Within r2SCAN on HSE06 geometries, Tc on a lattice site in cubic diamond (C) (charge +1, spin 1, about Td symmetry, nucleus: Tc with 12 C at 1.84 to 2.58 Å, part of the defect and with the most spin) is found to have a net spin on the atom (in its Voronoi cell) of 1.528 electrons. The band of the Ga-O stretch of OH bonded to Ga (mixed with the bend of OH bonded to two Zn; the lower in wavenumber of 2 such; one mode per cell) at the reacting site before the step O-HfCl3* + H2O → O-HfCl2(OH)* + HCl (earlier: HfCl4 binds at O-H and loses Cl as HCl) on a-InGaZnO4 (6.9 OH/nm²) (simulation cell of 1.2 nm²) was studied in r2SCAN+rVV10 (remark: such values missed their lab check in r2SCAN+rVV10; one small patch, and a learned potential made the glass; other bonds also changed, which the equation doesn't show), where its harmonic wavenumber equals 631 cm-1.